Computed values

r²SCAN predicts that F diffusion along the coincidence interface of Ir(111) with Ti-terminated TiN(111) (matched at 16:13 surface cells, rotated by 13.9°, TiN strained by 0.8% and 0.8%) (remark: this method missed its lab check; an idealized interface; metastable, as the host can rebuild around the defect) has a substitutional fluorine–iridium vacancy pair energy relative to the most stable fluorine state there of 0.70 eV.